WC run on scandium niobate (ScNbO4) [#115], in the YNbO4 lattice (remark: doubtful) finished: electron band mass = 0.59 m0
HSE run on Rb3SbF6 [R3] finished: electron band mass = 1.79 m0
revTPSS run on ordered Mg0.5Hg0.5Se [#160] finished: electron band mass = 0.05 m0
HSE run on K5CuBi2 [R-3m] finished: electron band mass = 0.14 m0
GGA-PBEsol run on Sc2GeSe4 [#2] (remark: doubtful: the gap is so narrow that the bands may be inverted) finished: electron band mass = 0.53 m0
HSE run on CsAuBr2 [#129] finished: electron band mass = 0.24 m0
GGA-PBEsol run on CdMg4S3Te2 [#44] finished: electron band mass = 0.21 m0
HSE run on Mg2SiS4 [#164], +1% uniaxial strain parallel to [11-20] finished: electron band mass = 0.32 m0